| compound | symmetry | system | theory | remark | result |
|---|---|---|---|---|---|
| Ca₄Sn₃GeN₈ | R-3m | neutral vacancy on the N sublattice (next to 3 Ca, 1 Ge and 2 Sn), 32-atom cell, chemical potentials of the pure elements | SevenNet-l3i5 (machine-learned potential) | - | formation energy 1.93 eV |
| ScFe₄Si₂ | P4₂/mnm | (001) surface plane, 9.3 Å thin film | PBEsol | - | density of states within about 0.2 eV of the Fermi level 0.920 states/eV per atom; spin polarisation near the Fermi level -7.72 %; largest spin moment on one atom 2.056 μB |
| Fe2ZnAl | I-4m2 | - | PBEsol | - | net magnetic moment 1.04 μB/atom |
| MoAl5 | C2/c | Co substituting for Al (next to 9 Al and 3 Mo), 1 in 30 | HISS | - | density of states within about 0.4 eV of the Fermi level 0.136 states/eV per atom; spin polarisation near the Fermi level -3.50 %; net spin moment of the cell 1.804 μB; largest spin moment on one atom 1.819 μB |
| LaAu₃As₂ | P-1 | substitutional Ba impurity at the La site, 1-in-4 replacement | PBEsol | - | substitution energy 0.50 eV |
| Cd3Hg2Se2Te3 | Cm | (010) surface, 4.5 Å film | r2SCAN | - | electron affinity 3.70 eV |
| AgPd₅Al | P1 | - | r2SCAN | - | volume 15.0 Å³/atom |
| RhPtNi₂ | P4mm | - | PBEsol+SOC | - | density of states within about 0.2 eV of the Fermi level 1.802 states/eV per atom; largest spin moment on one atom 0.482 μB; largest orbital moment on one atom, in size 0.042 μB |
| MoRu₇ | P-6m2 | (11-20) surface plane, 5.4 Å thin film | PBEsol | - | work function 4.53 eV |
| TaTi₂C₃ | P-3m1 | (10-10) surface plane, 10.7 Å thin film | optB88-vdW | doubtful: it includes the strain energy of another functional's geometry | surface energy 4.01 J/m2 |
| Ti₂NbSn | P4/mmm | substitutional Ta impurity at the Ti site, 1-in-16 replacement | LDA | - | density of states within about 0.4 eV of the Fermi level 0.860 states/eV per atom |
| Cu₂Al₃ | P-3m1 | substitutional Ta impurity at the Al site (6-fold site), 1-in-27 replacement | PBEsol | - | density of states within about 0.4 eV of the Fermi level 0.341 states/eV per atom |